Simulation summary

a free-standing (10-10) film of 13 cation layers cut from α (corundum, R-3c) Ga2O3, indexed on a 5.0 × 5.0 × 13.4 Å cell, bare / r2SCAN+rVV10 (remark: not checked against measurements) / longitudinal surface stress along the 4.99 Å edge of the surface cell (negative if compressive): 0.90 N/m / surface stress perpendicular to the 4.99 Å cell edge (tensile positive): -0.88 N/m / surface shear stress magnitude along the 4.99 Å cell vector: 0.01 N/m